DFT results

Crystal & Symmetry & Method & Remark & ΔH_mix relative to LiCd2ScTe4 (I-42m) and LiMg2ScTe4 (I-42m) [meV per atom] \\
\hline
ScCdMgLiTe4 & No. 5 & DFT (LDA) & doubtful: it includes the strain energy of another functional's geometry & 0.376 \\